Simulation summary

Crystal & Symmetry & Theory & Wavelength (dip in reflectance) [nm] & Reflectance (dip in reflectance) [%] \\
\hline
tetragonal HfPd$_6$Au$_2$ & P4$_2$/mnm, tetragonal & r2SCAN & 440 & 50 \\